At the transition-state theory on ωB97M-V//r²SCAN+rVV10 level, the reaction Mo(CO)6 → Mo(CO)5* + CO at a full inhibitor layer of 2,2,6,6-tetramethyl-3,5-heptanedione (enol) (bound by Hthd + OH* → C11H19O2* + H2O; 1.4 per nm²), less one molecule per cell, on amorphous SiO2 with 4.1 OH/nm² (cell footprint 1.45 nm², gas pressure set to 10 Pa) (remark: not checked against measurements; from a constrained structure, not a true saddle; one patch of a glass that a learned potential made; the slab has a lower form; with estimated vibrations) shows a log10 of the site-normalised net rate (s⁻¹) at 150 °C, parallel reactions not considered of -8.6, a log10 of the site-normalised net rate (s⁻¹) at 250 °C, parallel reactions not considered of -7.1 and a log10 of the site-normalised net rate (s⁻¹) at 350 °C, parallel reactions not considered of -6.0.

At the transition-state theory on rev-vdW-DF2//r²SCAN+rVV10 level, the reaction [C5H6O2]H* + RuCpEt(CO)2 → [C5H6O2]Ru(C5H5)(CO)2* + C2H6 (RuCpEt(CO)2 = dicarbonyl(cyclopentadienyl)(ethyl)ruthenium) at a full inhibitor layer of acetylacetone (enol) (bound by Hacac → C5H7O2* + ½ H2; 2.5 per nm²) on clean Ru(0001) surface (cell footprint 1.57 nm², gas pressure set to 10 Pa) (remark: not checked against measurements; an upper limit; assumes that the by-product leaves freely; the final products' energy is unknown; with estimated vibrations) shows a log10 of the site-normalised net rate (s⁻¹) at 150 °C, parallel reactions not considered of -18.8, a log10 of the site-normalised net rate (s⁻¹) at 250 °C, parallel reactions not considered of -15.8 and a log10 of the site-normalised net rate (s⁻¹) at 350 °C, parallel reactions not considered of -13.7.

At the transition-state theory on r²SCAN+rVV10 level, the reaction [C5H7O2]* + Ru(dmbd)(CO)3 → [C5H7O2]Ru(dmbd)(CO)2* + CO (Ru(dmbd)(CO)3 = tricarbonyl(2,3-dimethylbutadiene)ruthenium) at a full inhibitor layer of acetylacetone (enol) (bound by Hacac + NH2* → C5H7O2* + NH3; 3.4 per nm²), less one molecule per cell, on amorphous Si3N4 with 4.3 NH2 and 4.3 NH per nm² (1.16 nm² cell, gas at 10 Pa) (remark: not checked against measurements; an unconfirmed saddle; its edge-sharing tetrahedra may be unusually reactive; one patch of a glass that a learned potential made; the slab has a lower form; with estimated vibrations) shows a log10 of the site-normalised net rate (s⁻¹) at 150 °C, parallel reactions not considered of -13.9, a log10 of the site-normalised net rate (s⁻¹) at 250 °C, parallel reactions not considered of -11.3 and a log10 of the site-normalised net rate (s⁻¹) at 350 °C, parallel reactions not considered of -9.6.